TiN on BeTe(001) was studied in r²SCAN, where its interface energy equals 1.40 J/m2.
Within r2SCAN with hybrid band edges, amorphous Y0.6Er0.4O1.5 on 4H-SiC (remark: a learned potential made the glass; 4f levels left out) is found to have a valence-edge offset (barrier for holes) of 2.541 eV.
W deposited on InGaP₂ (110) was studied in r²SCAN, where its interface energy equals 1.56 J/m2.
BaSnO3/BaHf0.75Ti0.25O3 on BaSnO3(001) was studied in a dielectric-dependent hybrid + spin-orbit coupling, where its band offset VBM(first layer) − VBM(second layer) equals -0.266 eV, its theoretical bandgap of the first layer equals 3.031 eV and its theoretical bandgap of the second layer equals 4.411 eV.